Crystal, Symmetry, Case, Theory, Remark, Result
gas-phase reaction MoOF4 + Si(OOH)(OSiH3)3 → MoO(OOSi(OSiH3)3)F3 + HF, -, second reactant: a molecular model of a hydroperoxide; surface modeled: silica, PBE0-D3(BJ)//ωB97X-D3(BJ), "not checked against measurements; the new group bends back onto the metal, which a surface may not allow", ΔH of reaction at 298 K 3.5 kJ/mol
amorphous In-Zn-O with In:Zn = 2:1, -, "In atom (neighbours O at 2.10, 2.12, 2.12 and 2.18 Å; H at 1.75 Å; nearest metal In at 3.22 Å; 1.75 Å from the defect) at interstitial H (charge -1; as H on metal; nearest metals In at 1.8 Å, In at 1.9 Å, Zn at 2.9 Å, In at 3.0 Å and Zn at 3.4 Å)", r2SCAN ΔSCF, "not checked against measurements; a learned potential made the glass; usually not the lowest form at this charge; without the cell's charged background, about 0.2 eV higher per unit of positive charge", ΔBE(In 3d) relative to the In mean in the defect-free film -0.17 eV
vapor-phase elimination of atomic N from HCN to give CH, -, parent molecule: hydrogen cyanide, r2SCAN-D4//ωB97X-D3(BJ), not checked against measurements, bond dissociation energy D_0 9.55 eV
H interstitial in amorphous In-Ga-O (In:Ga = 3:1), -, "in charge state +1, bonded as H–O(In)3 with O–In distances 2.13, 2.27, 2.30 Å, next O 1.68 Å from H", r²SCAN, a learned potential made the glass; this method's wavenumbers just missed their lab check, ν_O-H (harmonic) 2996 cm⁻¹; d_O-H 1.003 angstrom; Bader net charge on hydrogen 0.63 e
6.25 cat.% Gd + 6.25 cat.% Ga co-doped tetragonal Hf0.5Zr0.5O2 (P42/nmc) with compensating O vacancies on 3.12% of O sites, -, "cell and ions relaxed to zero stress, single Hf14Zr14Gd2Ga2O62 SQS cell", HSE06, not checked against measurements, mean optical dielectric constant 4.49
amorphous InGaZnO4, -, "O atom (bonded to 2 In, 1 Ga and 1 Zn; 3.42 Å from the defect) at interstitial H (charge -1; as H on metal; nearest metals In at 1.8 Å, In at 1.9 Å, Ga at 3.1 Å, Ga at 3.2 Å and Zn at 3.4 Å)", HSE06 on r2SCAN geometries, such values missed their lab check; a learned potential made the glass; usually not the lowest form at this charge; includes a lasting rearrangement of the glass, nuclear quadrupole coupling constant C_Q of ¹⁷O -3.23 MHz
amorphous In-Zn-O with In:Zn = 1:2, -, "O atom (bonded to 2 In and 2 Zn at 2.04 to 2.13 Å) (the lower in coupling of 2 such), defect-free, melt-quenched sample 2", LAK on r2SCAN geometries, such values missed their lab check; a learned potential made the glass, nuclear quadrupole coupling constant C_Q of ¹⁷O 0.79 MHz
C in place of N at the 180° domain wall on (21-30) in wurtzite AlN, -, "an IDB* with a kink every 2½ cells, whose step moves those kinks, charge -1, one defect per 123 Å² of wall", r2SCAN+rVV10, "not checked against measurements; uncorrected for its images' field, which can attract the wall", domain-wall binding energy of the defect (positive = bound) 0.016 eV; magnitude of the defect energy difference between the two domains 0.000 eV
intermediate of the gas-phase ligand exchange Pt(MeCp)(CH3)3 + Al(CH3)3 → Pt(CH3)4 + Al(MeCp)(CH3)2, -, "spin multiplicity 1, containing both the breaking and the forming bonds", ωB97X-D3(BJ), -, ΔS with respect to the free reactants at 298 K and 1 bar -226.3 J/(mol K); d(Pt–Al) of the additional bond between the reactants 2.48 angstrom; Mayer bond order of the extra platinum–aluminum bond connecting the two reactant fragments 0.24; d(Pt–C) of the additional bond between the reactants 2.36 angstrom; Mayer bond order of the extra platinum–carbon bond connecting the two reactant fragments 0.35; sum of Hirshfeld charges on the atoms of the first reactant 0.05 e
gaseous GeF4(NH3), -, name: amminetetrafluorogermanium, binary-encounter-Bethe (BEB) theory on Hartree-Fock orbitals with an ωB97M-V threshold, not checked against measurements, peak electron-impact total ionization cross section (TICS) 8.66 Å²; electron energy at the ionization cross section maximum 112 eV
gas-phase reaction HfCl3(OCH2CF3) → HfCl3 + OCH2CF3, -, -, PBE0-D3(BJ), -, Hf-O bond distance to the departing ligand in the reactant complex 1.878 angstrom; total Wiberg-Mayer bond order to the dissociating ligand 1.08; relaxed force constant of the breaking bond 456 N/m; Bader fragment charge of the leaving ligand before dissociation -0.61 e; electronic dissociation energy to unrelaxed fragments 533 kJ/mol
unsupported 8-cation-layer (011) slab cleaved from ferroelectric o-Hf0.5Zr0.5O2 (Pca21), -, "P ∥ c, alternating Hf/Zr planes, 1×2 cell, 1 adsorbed F⁻ (+ face) and 1 O → F (− face) per 75 Å²", PBEsol on r2SCAN+rVV10 geometries, "not checked against measurements; includes the effect of the field from its faces' net charge; rough, as the bare film leaves this phase", "surface charge-pair formation energy E_f with respect to the clean film (per pair, HF in, H2O out, favorable if negative) -0.709 eV"
gas-phase ion-pair formation e⁻ + HfCl4(NHMe2) → HfCl3(NHMe2)⁺ + Cl⁻ + e⁻, -, -, ωB97M-V//ωB97X-D3(BJ), not checked against measurements, reaction threshold energy from thermochemistry at 0 K 7.11 eV
bare Ru(0001) surface, -, "reaction Ru(EtCp)(dmpd) → C14H19Ru* + H* (by C-H scission; Ru(EtCp)(dmpd) = (2,4-dimethylpentadienyl)(ethylcyclopentadienyl)ruthenium) at a full inhibitor layer of trimethoxy(propyl)silane (bound by Si(nPr)(OMe)3 → SiC6H15O3* + ½ H2; 1.9 per nm²), lateral cell area 1.57 nm², under 10 Pa of gas", transition-state theory on r2SCAN+rVV10, "not checked against measurements; a product has no bond to the surface, and might desorb; an unconfirmed saddle; with estimated vibrations", base-10 logarithm of the reverse rate coefficient in s⁻¹ at 250 °C 7.4
"V_O near the SiO2/Si(001) interface, model 2", -, "1.4 Å into the Si from interface 1, total charge 0, reaction: Si-Si + HF → Si-F + H-Si", RPBE, one path at one site in one model; may include a change elsewhere in the stack; not checked against measurements, EIS relative to neutral site + HF(g) 0.25 eV; apparent activation energy relative to the separated neutral site and gas-phase HF 1.62 eV; energy of the final state with respect to the neutral site plus free HF 0.03 eV
L12 Cu3Pd, "Pm-3m, #221", "grain-boundary-free, perfectly rough surfaces (p = 0), orientationally averaged", r2SCAN with spin–orbit coupling + a Boltzmann size-effect model, not checked against measurements; its bulk resistivity comes from a calculation that missed its lab check, "295 K resistivity of a square nanowire, 5 nm × 5 nm cross-section 19.5 uOhm cm; 295 K resistivity of a square nanowire, 10 nm × 10 nm cross-section 11.3 uOhm cm; 295 K resistivity of a square nanowire, 20 nm × 20 nm cross-section 7.03 uOhm cm; 295 K resistivity of a square nanowire, 50 nm × 50 nm cross-section 4.43 uOhm cm"
bare W(110) surface, -, "reaction Mo(CO)6 → Mo(CO)5* + CO* at a full inhibitor layer of pyridine (bound by pyridine → C5H4N* + ½ H2; 4.7 per nm²), less one molecule per cell,, 1.48 nm² supercell", optB88-vdW//r2SCAN+rVV10, "not checked against measurements; from a constrained structure, not a true saddle; other bonds change too; the inhibitors move aside, over an unknown barrier; the top may be a constrained point on the way into the layer", "energy of the transition state with respect to the separated reactants -0.31 eV; transition-state destabilization by the inhibitor (positive if raised), inhibited minus uninhibited surface at their respective best sites 4.19 eV"
Pt in place of one Si atom 1.5 Å below the Si-terminated IrSi(011) surface, -, axes b < a < c, RPBE on rescaled rev-vdW-DF2 geometries, the same calculation in rev-vdW-DF2 missed its lab check on pure metals, formation energy of substitutional Pt on the Si site (referenced to the elemental solids) 2.42 eV
gaseous Ta(O)H, -, name: hydridooxotantalum, ωB97X-D3(BJ), a ground state's spin is unsure, Ta–O distance 1.696 angstrom; Ta–H distance 1.787 angstrom; θ(H–Ta–O) 107 degrees
nickel monoaluminide, "Pm-3m, #221", "free-standing (110) slab, 1.21 nm thick,, slab of 6 atomic layers, ordered H adlayer (8.6 atoms/nm²) on the top surface", RPBE on rescaled r2SCAN geometries, this method missed its lab check on elements' work functions, (Φ_top + Φ_bottom)/2 4.42 eV
reaction Ti(CH3)2Cp2(g) + 3 Al(CH3)3(g) + 13/2 H2(g) → Al3Ti(s) + 2 CpH(g) + 11 CH4(g), -, -, CCSD(T) with measured sublimation enthalpies and rev-vdW-DF2's formation energy of the solid, -, ΔrH(298 K) -6.05 eV
clean Si(001)-(2×1) apart from the reaction site, -, "reaction Cl* + H* → HCl(g) (recombinative desorption) at the two atoms of one dimer (Si-Cl and Si-H), 2.36 nm² surface cell", r2SCAN+rVV10, -, ΔZPE of reaction (to separated products) -0.08 eV
bare C54-phase TiSi2(001), -, "reaction Hf(NMe2)4 → C8H23HfN4* + H* (by C-H scission; Hf(NMe2)4 = tetrakis(dimethylamido)hafnium) at a full inhibitor layer of aniline (bound by aniline → C6H6N* + H*; 4.5 per nm²), 1.57 nm² supercell", r2SCAN+rVV10, "the inhibitors move aside, over an unknown barrier; the slab has a lower form", partial charge of the reacting Ti atom at the transition state from Bader analysis 1.39 e; partial charge of the reacting Si atom at the transition state from Bader analysis -0.56 e; partial charge of the reacting C atom at the transition state from Bader analysis 0.68 e; partial charge of the reacting H atom at the transition state from Bader analysis -0.37 e
hydroxylated rutile SnO2(110) with 4.7 terminal OH and 4.7 bridging OH per nm², -, "reaction O-H* + SiMe3(NMe2) → O-SiMe3* + HNMe2 (first ligand exchange), 1.29 nm² surface cell", r2SCAN+rVV10, sensitive to the slab's thickness, "ΔE_ZPE of adsorption, prior to reaction 0.00 eV; zero-point correction to ΔE_rxn, from the separated reactants to the separated products 0.04 eV"